Simulation summary

| compound | symmetry | case | method | work function [eV] |
|---|---|---|---|---|
| zirconium germanide (Zr3Ge2) | #127 | (211)-oriented surface | r2SCAN+rVV10 | 3.80 |
| cubic perovskite potassium bismuthate | #221 | (110)-oriented surface | r2SCAN+rVV10 | 7.00 |
| TiAl2 | Cmmm | (010) surface | r²SCAN | 4.32 |
| Ni-Cu-Al compound NiCu4Al5 | #12 | (31-3)-oriented surface, NSP calculation | r²SCAN | 4.66 |
| Pd5InAl2 | I4/mmm | (101) surface | r²SCAN | 4.50 |
| terbium iron silicide (TbFeSi2) | #11 | (010)-oriented surface | r²SCAN | 3.98 |
| Hf2ZrN | C2/c | (30-1) surface | r²SCAN | 3.17 |
| palladium thallium selenide (Pd5TlSe) | #123 | (001)-oriented surface | r²SCAN | 5.38 |
| yttrium molybdenum nitride (YMoN2) | #12 | (101)-oriented surface | r²SCAN | 2.30 |
| Ta-Mo compound Ta3Mo | #71 | (015)-oriented surface | r²SCAN | 4.04 |
| copper aluminum sulfide (Cu3AlS4) | #121 | (102)-oriented surface | r²SCAN | 5.87 |
| Ti-Co compound Ti3Co2 | #123 | (110)-oriented surface | r²SCAN | 4.16 |